{"compound": "W₄Se₅Te₃", "space_group": "Pm", "system": "neutral tungsten-on-selenium antisite (site 2 of 5), simulation box of 24 atoms", "method": "DFT-PBE", "remark": "doubtful", "total magnetization of the cell [μB]": 0.326, "max. atomic spin moment ms [μB]": 0.175}
{"compound": "Sn₂Si₄C₅Ge", "space_group": "Cm", "system": "neutral carbon interstitial, pure-element reservoirs, 36-atom supercell", "method": "DFT-PBEsol", "formation enthalpy [eV]": 3.7}
{"compound": "ZnCdMgO₃", "space_group": "Imm2", "system": "antimony-for-cadmium substitution, 1/5 substitution", "method": "DFT-PBE", "energy of substitution [eV]": 1.1}
{"compound": "InSc₄Y₂N₇", "space_group": "I4mm", "system": "tin-for-scandium substitution (site 2 of 4), 25% Sn substitution", "method": "WC", "calculated occupied-unoccupied gap [eV]": 0.000}
{"compound": "AlB₂N₃", "space_group": "I4̄m2", "method": "DFT-PBEsol", "calculated band gap [eV]": 3.0}
{"compound": "K3BaSe2Cl", "space_group": "P4/mmm", "system": "Te substituting for Cl, 1 in 4", "method": "DFT-PBEsol", "energy of substitution [eV]": 3.0}
{"compound": "NbTaK₂O₆", "space_group": "P4/mmm", "system": "neutral oxygen interstitial, simulation box of 30 atoms", "method": "DFT-PBE", "total magnetization of the cell [μB]": 2, "max. atomic spin moment ms [μB]": 1.390}
{"compound": "AlGaO₃", "space_group": "R3c", "system": "(112̄0) slab, slab thickness = 7.4 Å", "method": "DFT-PBE", "CBM depth below vacuum [eV]": 4.9}
{"compound": "Mn₂YGeC", "space_group": "Cmcm", "system": "(100) slab, slab thickness = 3.7 Å", "method": "DFT-PBEsol", "⟨dNN⟩ [Å]": 2.031, "film thickness (nucleus to nucleus) [Å]": 2.328, "minimum interatomic distance [Å]": 1.787}
{"compound": "FeNi₃", "space_group": "Pmmn", "method": "DFT-PBEsol", "length of lattice vector a [Å]": 3.996, "unit cell dimension b [Å]": 4.937, "unit cell dimension c [Å]": 4.285, "theoretical density [g/cm3]": 9.110, "⟨dNN⟩ [Å]": 2.450, "minimum interatomic distance [Å]": 2.447}
{"compound": "TiNbSi4", "space_group": "Amm2", "system": "(010) surface, 3.5 Å film", "method": "DFT-PBEsol", "density of electronic states g(E) within roughly 0.2 eV on either side of the Fermi level [states/eV per atom]": 0.967}
{"compound": "w-boron nitride", "space_group": "P6₃mc", "system": "(112̄0) slab, slab thickness = 5.1 Å", "method": "PET-OMat-S (machine-learned potential)", "γ_surf [J m-2]": 2.2}
{"compound": "ZnCdSeTe", "space_group": "R3m", "system": "gallium-for-zinc substitution, 1/7 substitution", "method": "MACE-MPA-0 (machine-learned potential)", "energy of substitution [eV]": 0.6}
{"compound": "tetragonal strontium molybdate", "system": "neutral vacancy on the strontium sublattice, simulation box of 24 atoms", "method": "PW91", "calculated maximum gap around the Fermi energy [eV]": 3.186, "calculated occupied-unoccupied gap [eV]": 0.000}
{"compound": "Mg2CdZnO4", "space_group": "P4/mmm", "system": "neutral Mg-on-Cd antisite, 32-atom cell", "method": "HSE06@PBE", "calculated maximum gap around the Fermi energy [eV]": 1.833, "calculated occupied-unoccupied gap [eV]": 1.833}
{"compound": "Hf2ZrSe6", "space_group": "P-3m1", "method": "DFT-PBE", "calculated maximum gap around the Fermi energy [eV]": 0.225, "calculated occupied-unoccupied gap [eV]": 0.225}
{"compound": "MoSi2-type PdTi₂", "method": "AM05", "remark": "doubtful: it includes the strain energy of another functional's geometry", "formation enthalpy [eV/atom]": -0.5}
{"compound": "Mn3Co3AsP2", "space_group": "P-62m", "method": "revTPSS", "magnetization M [μ_B/atom]": 1.0}
{"compound": "Y4C4I3Br", "system": "sheet", "method": "DFT-PBEsol", "density of electronic states g(E) within roughly 0.4 eV on either side of the Fermi level [states/eV per atom]": 0.246, "alloy formation energy referenced to the corresponding YCI and YCBr sheets [meV/atom]": 1.261}
{"compound": "L10 iron platinum", "system": "(101) slab, slab thickness = 6.5 Å", "method": "DFT-PBEsol", "density of electronic states g(E) within roughly 0.2 eV on either side of the Fermi level [states/eV per atom]": 0.926, "spin polarization around the Fermi energy [%]": -50.37, "max. atomic spin moment ms [μB]": 2.980}
{"compound": "HfSnS4", "space_group": "P3m1", "system": "P substituting for S (site 3 of 4), 25% P", "method": "PBE+D3(BJ)", "remark": "doubtful", "total magnetization of the cell [μB]": 0.091, "max. atomic spin moment ms [μB]": 0.037}
{"compound": "In₆TeSe₃S₂", "system": "phosphorus-for-sulfur substitution in a sheet, 1/6 substitution", "method": "DFT-PBEsol", "remark": "doubtful", "CBM depth below vacuum [eV]": 5.6}
{"compound": "K2PtH4", "space_group": "I4/mmm", "system": "(100) surface, 5.7 Å film", "method": "DFT-PBE", "CBM depth below vacuum [eV]": 1.4}
{"compound": "Pb₄SO₃", "system": "2D slab", "method": "SCAN", "remark": "doubtful: it includes the strain energy of another functional's geometry", "alloy formation energy referenced to the corresponding PbO and PbS sheets [meV/atom]": 145.0}
{"compound": "Ag4Br3Cl", "space_group": "Pm-3m", "method": "DFT (r2SCAN)", "remark": "doubtful: it includes the strain energy of another functional's geometry", "ΔH_mix relative to AgBr (Fm3̄m) and AgCl (Fm3̄m) [meV/atom]": 4.247}
{"compound": "gallium(III) arsenide", "method": "DFT-PBEsol", "bulk modulus [GPa]": 70, "measured": "bulk modulus 74.8 GPa (zincblende)"}
{"compound": "Cs2ZnCl4", "space_group": "P21/m", "method": "DFT (r2SCAN)", "remark": "doubtful: it includes the strain energy of another functional's geometry", "formation enthalpy [eV/atom]": -2.0, "measured": "Cs2ZnCl4 (Pnma): formation enthalpy -1340.5 kJ/mol (298.2 K, solution calorimetry)"}
{"compound": "MoWTe₄", "space_group": "Cm", "system": "2D slab, 1L", "method": "revPBE", "IP [eV]": 4.7}
{"compound": "TiGe2O6", "space_group": "C2/c", "system": "(001) surface, 10.5 Å film", "method": "hybrid DFT (HSE06)", "remark": "doubtful: the result may have an error that comes from the set-up or the analysis", "IP [eV]": 8.5}
{"compound": "MoW₂Ta", "space_group": "Cmm2", "method": "PET-OMAD-S (machine-learned potential)", "bulk modulus [GPa]": 255}
{"compound": "β-tin-type indium(III) antimonide", "system": "(100) slab, slab thickness = 14.9 Å", "method": "revPBE", "density of states at the Fermi level [states/eV per atom]": 0.529}
{"compound": "Ga₆TeS₂Se₃", "space_group": "P321", "method": "DFT (LDA)", "average electron effective mass [m_0]": 0.11}